Computed values

formula & space group & system & method & result \\
\hline
DySi3O & P-3m1 & - & r2SCAN+rVV10 & density 4.79 g/cc; energy relative to competing phases 9 meV per atom \\
CaPdO3 & Cmcm & - & r2SCAN+rVV10 & density 5.83 g/cc; energy relative to competing phases 8 meV per atom; cohesive energy 4.79 eV atom⁻¹ \\
RhVO$_{4}$ (rhodium vanadate) & P2$_{1}$, #4 & gap: HSE06, wavelength: 365, period: 100, width: 30, height: 150 & r2SCAN with the gap of HSE06, with independent particles & optical constant n of the film at a wavelength of 365 nm 2.83; extinction coefficient k of the film at 365 nm 1.79 \\
CoCsO$_{2}$ & I$\bar{4}$2d, #122 & - & r2SCAN+U & ΔH$_{f}$ -1.38 eV atom⁻¹ \\